Computed values

MACE-MPA-0 (machine-learned potential) run on TiHfPbCaO6 (#6) finished: Debye temperature (elastic) = 362.3 K
PET-OMAD-S (machine-learned potential) run on Zn2Au2Ca3Sr3 (#38) finished: Debye temperature (elastic) = 176.1 K
EAM (force field) run on NiCo2Fe2 (#44) finished: Debye temperature (elastic) = 349.4 K
DFT-PBEsol run on LiGaS2 (P-3m1) finished: Debye temperature (elastic) = 409.8 K
MACE-MPA-0+D3(BJ) (machine-learned potential) run on CdMgGe2P4 (#82) finished: Debye temperature (elastic) = 294.1 K
DFT-PBEsol run on ZnSiCS (#160) finished: Debye temperature (elastic) = 622.4 K
MACE-MPA-0 (machine-learned potential) run on CdHfRe2Fe2 (Pm) finished: Debye temperature (elastic) = 289.1 K
DFT-PBE run on SiGeN2O (#4) finished: Debye temperature (elastic) = 629.4 K
SevenNet-0 (machine-learned potential) run on RbCsO6Cl2 (#160) finished: Debye temperature (elastic) = 155.2 K
DFT-PBE run on ordered Ta0.5Nb0.5Te4 (#89) finished: Debye temperature (elastic) = 187.5 K
DFT-r2SCAN run on BiY2Sb (#123) finished: Debye temperature (elastic) = 249.2 K
MACE-MPA-0 (machine-learned potential) run on BaSrHfTiO6 (Pmm2) finished: Debye temperature (elastic) = 490.7 K
DFT-PBE run on Ta2AsP (Imm2) finished: Debye temperature (elastic) = 391.7 K
DFT-r2SCAN run on NbTaLi2O6 (#146) finished: Debye temperature (elastic) = 545.5 K
rigid-ion Morse (force field) run on MgZn3O4 (Pm-3m) finished: Debye temperature (elastic) = 652.8 K
DFT-PBEsol run on Ba6N2AsP (#225) finished: Debye temperature (elastic) = 242.6 K
MACE-MPA-0 (machine-learned potential) run on ZrNa2Se3 (#2) finished: Debye temperature (elastic) = 236.8 K
PET-OMAD-S (machine-learned potential) run on Zn6SeSTe4 (#21) finished: Debye temperature (elastic) = 242.0 K
DFT-PBE run on WTiSi2 (P-6m2) finished: Debye temperature (elastic) = 432.9 K
DFT-PBEsol run on Na4TlCl4Br (R-3m) finished: Debye temperature (elastic) = 217.9 K
DFT-r2SCAN run on L12 Pt3Pd finished: Debye temperature (elastic) = 242.5 K
MACE-MPA-0+D3(BJ) (machine-learned potential) run on SeS5 (#1) (remark: doubtful: it relaxed to a cell whose proportions differ from the given one's by over 8%) finished: Debye temperature (elastic) = 144.6 K
rigid-ion Morse (force field) run on SnTi2GeO8 (#71) finished: Debye temperature (elastic) = 740.2 K
PET-OMat-S (machine-learned potential) run on AlGaInN3 (#4) finished: Debye temperature (elastic) = 577.4 K